Simulation summary

TM gives CuGaSTe (R3m) a density of states within about 0.2 eV of the Fermi level of 0.140 states/eV per atom.
MVS predicts that scandium iridium iron boride (ScIrFeB2) (I-4m2) has a density of states within about 0.2 eV of the Fermi level of 0.450 states/eV per atom, a spin polarisation near the Fermi level of -11.20 % and a largest spin moment on one atom of 2.625 μB.
PBEsol gives TiTaPt2AlCu3 (Pmm2) (-1% biaxial strain in the (001) plane) a density of states within about 0.2 eV of the Fermi level of 0.620 states/eV per atom, an energy relative to the unstrained cell of 1.383 meV/atom and a mean in-plane stress, positive in tension of -1.415 GPa.
PBEsol gives TiCo2Al2 (R3m) (-2% uniaxial strain along [0001]) a density of states within about 0.2 eV of the Fermi level of 0.983 states/eV per atom, a spin polarisation near the Fermi level of -20.32 %, a largest spin moment on one atom of 0.665 μB, an energy relative to the unstrained cell of 3.651 meV/atom and a uniaxial stress, positive in tension of -4.322 GPa.